{"compound": "wurtzite aluminium nitride", "system": "sodium at the aluminum position (Na_Al), spin-polarized, total moment 2 μB at charge state +2 and 3 μB at charge state +1", "method": "HSE", "remark": "the spin is unsure; may be a broken-symmetry spin state; such energies were too low in their lab check", "vertical emission energy if radiative (electron capture at charge +2) [eV]": 5.09, "vertical photoionization energy (hole release from charge +2) [eV]": 0.50}
{"compound": "4H-carborundum", "space_group": "P63mc", "system": "complex formed by germanium at the silicon position and magnesium at the silicon position (Ge_Si–Mg_Si), hk configuration on Si sites, total magnetic moment 2 μ_B for q = 0 and 1 μ_B for q = -1", "method": "HISS", "remark": "the pair isn't bound at some charges; such values missed their lab check", "vertical emission energy if radiative (electron capture at charge 0) [eV]": 2.33, "vertical photoionization energy (electron release from charge -1) [eV]": 3.19, "vertical emission energy if radiative (hole capture at charge -1) [eV]": 0.49, "vertical photoionization energy (hole release from charge 0) [eV]": 1.36}
{"compound": "alpha-gallium mononitride", "system": "complex formed by germanium at the gallium position and a nitrogen-site vacancy (Ge_Ga–V_N), total magnetic moment 0 μB for q = +2 and 1 μB for q = +1, metastable configuration at q = +1", "method": "HISS", "remark": "the pair isn't bound at some charges; such values missed their lab check", "vertical emission energy if radiative (electron capture at charge +2) [eV]": 0.46, "vertical photoionization energy (electron release from charge +1) [eV]": 2.15, "vertical emission energy if radiative (hole capture at charge +1) [eV]": 1.91, "vertical photoionization energy (hole release from charge +2) [eV]": 3.60}
{"compound": "low quartz (silicon(IV) oxide)", "system": "complex formed by zirconium at the silicon position and a hydrogen interstitial defect (Zr_Si–H_i), total magnetic moment 1 μB for q = 0 and 0 μB for q = -1, metastable configuration at q = -1", "method": "DD-r2SCAN", "remark": "one charge is never the lowest (negative U); such values missed their lab check", "vertical emission energy if radiative (electron capture at charge 0) [eV]": 0.09, "vertical photoionization energy (electron release from charge -1) [eV]": 6.45, "vertical emission energy if radiative (hole capture at charge -1) [eV]": 4.14, "vertical photoionization energy (hole release from charge 0) [eV]": 10.49}